crystal & symmetry & case & method & remark & isotropic ¹³C hyperfine coupling constant [MHz] & b(¹³C) (where A∥ = a + 2b) [MHz] & integrated spin magnetization in the atom's Voronoi volume [electrons] \\
\hline
3C-CSi & No. 216 & C vacancy paired with H at an interstitial site (V_C–H_i), 3C polytype, charge 0, spin 1/2, about C2v symmetry, nucleus: C with 4 Si at 1.87 to 1.89 Å, 1.87 Å from the atom with the most spin, mean of 4 alike & PBEsol on HSE06 geometries & another electronic state than HSE06's & 4.42 & 0.09 & 0.003 \\